DFT results

Formula; Space group; Case; Functional; Calculated VBM–CBM gap [eV]
AuSnBi; P3m1; -; WC; 0.00
Zn4HgSeTe4; P1, no. 1; +2.4% (001) biaxial strain, out-of-plane dimension fixed; vdW-DF-cx; 0.58